Simulation summary

GFN1-xTB (tight binding) gives an isolated sheet of W₂ReMoS₆Se₂ a DOS within ~0.4 eV of EF of 0.254 states/eV per atom.